r2SCAN meta-GGA gives orthorhombic BCoRe(100) surface in Pnma, orthorhombic (8.3 Å slab) a work function Φ of 5.34 eV. As measured, In (tetragonal, I4/mmm) has a work function of 4.12 eV. PW91 predicts that tetragonal In(001) surface in I4/mmm, tetragonal (6.9 Å slab) has a work function Φ of 4.09 eV. DFT (PBEsol) predicts that orthorhombic Al₂CuMg(001) surface in Cmcm, orthorhombic (3.5 Å slab) has a work function Φ of 4.11 eV. As measured, Ag (phase not stated) has a work function of 4.64 eV (one particular crystal face). MS2 predicts that hcp Ag(112̄0) surface in P6₃/mmc, hexagonal (8.8 Å slab) has a work function Φ of 4.18 eV. DFT (PBEsol) gives rhombohedral CuIr(112̄0) surface in R3̄m, rhombohedral (8.0 Å slab) a work function Φ of 4.72 eV. When NTi (Fm-3m) is measured, the work function is 4.7 eV. DFT (PBEsol) gives NTi(110) surface (8.9 Å slab) a work function Φ of 3.13 eV. MS2 gives a (101̄0)-oriented slab of Al (roughly 7 angstroms thick) a work function Φ of 4.20 eV. r2SCAN+rVV10 predicts that a (110)-oriented slab of CdSr (roughly 11 angstroms thick) has a work function Φ of 2.95 eV. DFT-LDA predicts that bismuth-site cadmium in a sheet of BiSbSeTe₂ (on 1 of 4 sublattice sites) (remark: doubtful) has a work function Φ of 5.27 eV. When NZr (Fm-3m) is measured, the work function is 3.9 eV. DFT (PBEsol) gives hexagonal NZr(101̄0) surface in P6₃/mmc, hexagonal (11.0 Å slab) a work function Φ of 3.43 eV. DFT (PBE) gives monoclinic Ag₃Au(001) surface in C2/m, monoclinic (9.8 Å slab) a work function Φ of 4.67 eV. DFT (PBEsol) gives rhombohedral GePt₂SiTi₂(112̄0) surface in R3m, rhombohedral (6.2 Å slab) a work function Φ of 4.32 eV.